We ran HSE06 on cubic ThNH (F-43m) and found that its calculated band gap is 3.42 eV.
When monoclinic Ni2Ti3Si4 (C2/m) is calculated with r²SCAN, the calculated band gap is 0.00 eV.
We ran r²SCAN on orthorhombic NbTa2Hf (Immm) and found that its calculated band gap is 0.00 eV.
When orthorhombic PaI2Br (Imm2) is calculated with HSE06, the calculated band gap is 1.14 eV.
When LaPdAsO (P4/nmm) is calculated with HSE06, the calculated band gap is 0.00 eV.
In experiments on In2S3 (I41/amd), the band gap is 2.1 eV. When In2S3 (P61) is calculated with HSE06, the calculated band gap is 2.71 eV.
We ran HSE06 on LiBrF4 (C2/c) and found that its calculated band gap is 4.89 eV.
When Bi4Po3S3 (R3m) is calculated with HSE06, the calculated band gap is 0.46 eV.
We ran HSE06 on monoclinic W2GdLiO8 (P2/c) and found that its calculated band gap is 5.13 eV.
When monoclinic AgP2 (P21/c) is calculated with r²SCAN, the calculated band gap is 0.81 eV.
When monoclinic In2NaRbBr4 (P2/m) is calculated with r²SCAN+rVV10, the calculated band gap is 2.40 eV.
We ran HSE06 on CeYAsO2 (I4mm) and found that its calculated band gap is 0.58 eV.
When orthorhombic InZnLaTe3 (Cmcm) is calculated with r²SCAN+rVV10, the calculated band gap is 1.25 eV.
When AgCuPd2F8 (P-1) is calculated with HSE06, the calculated band gap is 0.00 eV.
We ran HSE06 on triclinic TiAg2CsCl8 (P-1) and found that its calculated band gap is 0.57 eV.
We ran r²SCAN on monoclinic Cr3Nb2B4 (P21/c) and found that its calculated band gap is 0.00 eV.